First-principles data

Compound, Space group, Case, Functional, Remark, Substitution energy E_sub [eV]
Ca1 N2 Sn1, I-42d, "P replacing N (PN), 1 in 16", LDA, doubtful: it includes the strain energy of another functional's geometry, 0.87
In2 N1 P1, P3m1, "Ge replacing In (GeIn) (site 2 of 6), 1 in 18", MACE-MPA-0 (machine-learned potential), -, -0.14
Pb1 S1 Se1 Sn1, P2_1/m, "Br replacing Se (BrSe), 1 in 8", PBEsol, -, -0.02
Co3 Ti4, R-3, "Hf replacing Ti (HfTi) (next to 7 Co and 7 Ti), 1 in 16", PBEsol, -, 0.29
NiSi, Pmmn, "Zn substituting for Si, 1 in 16", SG4, -, 0.57
wurtz-stannite Cu2HgSiS4, -, "Se replacing Hg (SeHg), 1 in 4", PBEsol, -, 1.88
AgIn5S4Se4, P-42m, "Zn substituting for In (next to 2 S and 2 Se), 1 in 10", r2SCAN+D3(BJ)-ATM, -, 0.48
Co2FeAl, Fm-3m, "W substituting for Al, 1 in 8", LDA, -, 2.01
In5Ga2P5As2, Imm2, "Sb substituting for As (next to 4 In), 1 in 4", r2SCAN+SOC, doubtful: it includes the strain energy of another functional's geometry, 0.69
Bi2Te3-type In2Te3, R-3m, "Nb substituting for In, 1 in 14", r2SCAN, doubtful: it includes the strain energy of another functional's geometry, -0.25
A15 Nb3Ir, -, "Mn replacing Nb (MnNb), 1 in 24", PBEsol, -, 0.67
Ni1 Sn2 Y6, P-62m, "Pb replacing Sn (PbSn), 1 in 6", PBEsol, -, 0.45